SmCo2Ge2 (I4/mmm) | GGA-PBEsol | net spin moment: 1.17 Bohr magnetons per atom
CrZrCN (R3m) | r2SCAN+rVV10 (remark: not the ground state) | net spin moment: 0.68 Bohr magnetons per atom